Computed values

Crystal, Space group, Functional, Remark, ΔE_mix vs. P-3m1 H2P2ZrO6 and P-3m1 H2As2ZrO6 [meV/atom]
trigonal H2AsPZrO6, P3m1, HSE06+D3, doubtful: the cell and its end members may not have kept one structure, 2.632